DFT results

When the complex formed by the Cu interstitial and Ca at the Hf position in monoclinic HfO₂ in P2₁/c, #14 (charge +1) is calculated with DFT-r2SCAN, the Bader charge of Hf (one atom 3.9 Å from the defect's centre) is 2.61 e, the Bader charge of O (one atom 4.1 Å from the defect's centre) is -1.36 e, the Bader charge of O (one atom 5.4 Å from the defect's centre) is -1.34 e and the Bader charge of O (one atom 5.7 Å from the defect's centre) is -1.34 e.